First-principles data

Mo2PtCu (P4mm)
functional: SCAN
remark: doubtful: it includes the strain energy of another functional's geometry
ΔE_f: -0.03 eV/atom

Ti2RuAl (P3m1)
functional: PET-MAD-S 1.6 (machine-learned potential)
ΔE_f: -0.24 eV/atom

LaNi2B2C (I4/mmm)
functional: PBEsol
ΔE_f: -0.47 eV/atom

Zr2CP (P-3m1)
functional: LDA
ΔE_f: -1.05 eV/atom

NaAsCO (R3m)
functional: r²SCAN
ΔE_f: -0.47 eV/atom

ZrTi3N4 (P4/mmm)
functional: r²SCAN
ΔE_f: -1.89 eV/atom

AuCu3-type LaPd3
functional: LDA+SOC
ΔE_f: -0.79 eV/atom

TiCuAl (I4mm)
functional: PBEsol
ΔE_f: -0.30 eV/atom

TiTaGe2 (R-3m)
functional: PET-OMAD-S (machine-learned potential)
ΔE_f: -0.31 eV/atom

MoZr2C2N (P3m1)
functional: PET-OMAD-S (machine-learned potential)
ΔE_f: -0.88 eV/atom

β-Mg3As2 (P-3m1)
functional: PET-OMat-S (machine-learned potential)
ΔE_f: -0.59 eV/atom
observed: Mg3As2 (cubic, Ia-3): formation enthalpy = -421 kJ/mol

NaZn2 (Fd-3m)
functional: PET-OMAD-S (machine-learned potential)
ΔE_f: 0.00 eV/atom

Hf2TiC3 (P-3m1)
functional: LDA
ΔE_f: -0.96 eV/atom

TiGa2 (I4/mmm)
functional: PBEsol
ΔE_f: -0.25 eV/atom

ordered Ga0.25Al0.75As (P-43m)
functional: PET-MAD-S 1.6 (machine-learned potential)
ΔE_f: -0.57 eV/atom

SrCd2Sb2 (P-3m1)
functional: PBE
ΔE_f: -0.51 eV/atom